With r²SCAN+rVV10, we obtain for the reaction Y-O + HBr → Y-Br + H-O of one molecule with one Y-O bond in amorphous Y2O3 (at one 2.2 Å bond picked as typical, with the attacked Y bonded to 6 O, and the leaving O to 4 Y at angles of 104°, 106° and 134° to the bond, before the molecule comes) (remark: a learned potential made the glass) a partial charge of the attacked yttrium from Bader analysis of 2.21 e and a Bader charge of the leaving oxygen of -1.44 e.